water-solvated [Fe(H3SiO4)2(H2O)4] complex, octahedral, quintet, ligand bound by 2 O, protonated at O ×6; ligand, in any protonation state: silicate by B3LYP-D4/C-PCM with 12 explicit outer waters -> mean Fe–O_ligand bond distance 2.111 Å, Fe–water bond distance (avg.) 2.216 Å, number of H-bonds donated to outer-shell waters 8, total number of HBs accepted from the outer solvating waters 7